Computed values

When Cs3La2CeS6 (space group C2/m) is calculated with r²SCAN+rVV10, the average volume per atom is 32 Å³ per atom.